Calculated properties

Crystal	Space group	Method	Compression modulus [GPa]
Cs5GeP3	Pnma	r2SCAN+rVV10	19
Ba2GaBiP	P21/m	r2SCAN+rVV10	27